compound  symmetry  case  theory  computed band gap Eg [eV]
chalcopyrite beryllium silicon nitride  I4̄2d  (110) in-plane biaxial strain of -1%  LDA  3.40